1. Ca1 Ga2 Ge1 N4 (space group I-42m, #121), ISPIN = 1: DFT-r2SCAN crystal density 5.14 g/cc, cohesive energy (E<sub>coh</sub>) 4.46 eV atom⁻¹